Calculated properties

formula, case, functional, remark, energy relative to AbbA BaaB stacking [meV per unit cell]
an antiparallel bilayer of GaSe-type AlTe on InSe midway between AbbA BaaB and AbbA CbbC stacking, "sites lettered from the bottom, anions in capitals, strained to a common lattice", HSE06-D3(BJ) on r2SCAN+rVV10 geometries, "not checked against measurements; sensitive to the layer spacing, which this method didn't relax", 23.08